Task: estimate the r2SCAN+rVV10 result for RaGdAuSe<sub>3</sub> [No. 63].
Answer: formation energy -1.71 eV per atom

Task: estimate the r2SCAN meta-GGA result for Ti<sub>2</sub>FeIn [No. 123].
Answer: formation energy -0.23 eV per atom

Task: estimate the r2SCAN meta-GGA result for La<sub>2</sub>Pd<sub>9</sub>Ga [No. 65].
Answer: formation energy -0.72 eV per atom

Q: What does r2SCAN meta-GGA give for HfNb<sub>3</sub>Fe<sub>8</sub> [No. 156]?
A: The formation energy is -0.07 eV per atom.

Q: What does r2SCAN+rVV10 give for LaPdSb [No. 216]?
A: The formation energy is -1.23 eV per atom.

Q: What does r2SCAN meta-GGA give for PuCoGa [No. 189]?
A: The formation energy is -0.33 eV per atom.

Task: estimate the r2SCAN meta-GGA result for Fe5Rh [Cmmm].
Answer: formation energy -0.11 eV per atom

Task: estimate the r2SCAN meta-GGA result for LaPdIn [No. 62].
Answer: formation energy -0.87 eV per atom

Q: What does r2SCAN+U give for Tl<sub>2</sub>FeVF<sub>6</sub> [No. 139]?
A: The formation energy is -2.46 eV per atom.

Task: estimate the r2SCAN meta-GGA result for AuGeSe [No. 29].
Answer: formation energy -0.12 eV per atom

Q: What does r2SCAN meta-GGA give for TiNb6Rh [Cmmm]?
A: The formation energy is -0.14 eV per atom.

Q: What does r2SCAN+rVV10 give for Li<sub>2</sub>PbCeCl<sub>8</sub> [No. 2]?
A: The formation energy is -1.97 eV per atom.